Computed values

With r2SCAN+U, we obtain for Fe3O2F4 (space group C2/m) a minimum iron–oxygen bond distance d_min of 1.90 angstrom and a minimum iron–fluorine bond distance d_min of 2.00 angstrom.